Q: What does CCSD(T)//ωB97X-D3(BJ) give for the gas-phase dissociative ionization e⁻ + TaCl(NMe2) → TaCl + NMe2⁺ + 2 e⁻ (remark: not checked against measurements; a ground state's spin is unsure; the ion is taken intact, though it has a lower isomer)?
A: The thermochemical reaction threshold ΔE(0 K) is 13.23 eV.